- La2TiY in Pmmm: HSE06 (remark: doubtful: it includes the strain energy of another functional's geometry) formation energy 0.26 eV per atom
- SnZnSe2 in P63mc: optB88-vdW (remark: doubtful: it includes the strain energy of another functional's geometry) formation energy -0.44 eV per atom
- scheelite-type CaMoO4 in I41/a: r2SCAN+rVV10 formation energy -2.80 eV per atom [expt.: formation enthalpy -1546 kJ/mol, or -2.6705 eV/atom (tetragonal, 298 K)]
- Co6Ge2Si in P-62m: r2SCAN (remark: doubtful) formation energy -0.06 eV per atom
- BHfInTi2 in P4/mmm: HSE06 formation energy -0.46 eV per atom
- Al2Ga2Sb2SnTe in C2: HSE06 formation energy -0.23 eV per atom
- AgAlSeSiTe3 in P1: PBEsol formation energy -0.26 eV per atom
- AlCl6Sc in C2: rVV10 formation energy -2.03 eV per atom
- Si2STe3 in Cm: optB86b-vdW (remark: doubtful: it includes the strain energy of another functional's geometry) formation energy -0.14 eV per atom
- BaSnSr in F-43m: PET-OMat-S (machine-learned potential) formation energy -0.58 eV per atom
- MoRu4Y3 in P4/mmm: PBEsol formation energy -0.11 eV per atom
- BaPbSe3 in C2/m: PBEsol formation energy -0.88 eV per atom
- Sn2Te5 in C2/m: HSE06 formation energy -0.10 eV per atom
- AgInY2 in P4/mmm: vdW-DF3-opt1 formation energy -0.48 eV per atom
- HfMgRhRu in F-43m: LDA formation energy -0.62 eV per atom
- RaSe2 in C2/c: AM05 formation energy -1.31 eV per atom